Task: estimate the DFT-HSE06 result for a (111)-oriented surface of Ba2HfO6Pt (Fm-3m) (top layer half a plane of Pt, then BaO3, from the bulk band edges).
Answer: valence band maximum below the vacuum level 5.21 eV

Task: estimate the DFT-HSE06 result for a substitutional Al impurity at the Zr site in Ca2O4Zr (Pbam).
Answer: E(+1/-1) - E_VBM 1.03 eV and E_CBM - E(+1/-1) 4.44 eV

Q: What does r2SCAN on a learned potential's paths give for S vacancy hopping in SSc4Se2Si (P2/m) (path: the easiest)?
A: The migration barrier is 3.01 eV.

Q: What does r2SCAN with HSE06 band edges give for O vacancy in Mg6SnO8 (Fm-3m) (site 24e at 0.24 0 0, in the growth that favours it most) (remark: further charges may be stable; The perfect crystal gains by a distortion that a defect or a carrier set off in another calculation, so it is probably unstable at 0 K, and these numbers are for the undistorted form)?
A: The defect formation energy ΔH_D,q (q = +2, E_F = E_V) is -2.58 eV, the defect formation energy ΔH_D,q (q = +1, E_F = E_V) is -0.40 eV and the defect formation energy ΔH_D,q (q = 0, E_F = E_V) is 2.44 eV.

Q: What does DFT-HSE06 give for a substitutional La impurity at the Hg site in AsFHg2O4 (C2/c) (crystallographic site 8f, atomic coordinates (0.05, 0.25, 0.49))?
A: The E(+1/0) - E_VBM is 2.18 eV and the E_CBM - E(+1/0) is 0.03 eV.

Q: What does r2SCAN+U give for a (101)-oriented surface of KMnF4·H2O (C2/c) (top layer K, then FH)?
A: The position of filled surface states above the valence band edge is 0.36 eV and the tensile surface stress τ averaged over in-plane directions is -0.3 N/m.

Q: What does r2SCAN with HSE06 band edges give for the P interstitial in sapphire (Al2O3)?
A: The PL band width W(300 K) for hole capture by the -1 state is 0.83 eV.

Q: What does DFT-HSE06 give for a (20-1)-oriented surface of C2La2N4O (C2/c) (top layer La, then N, from the bulk band edges)?
A: The electron affinity (EA) is 0.70 eV.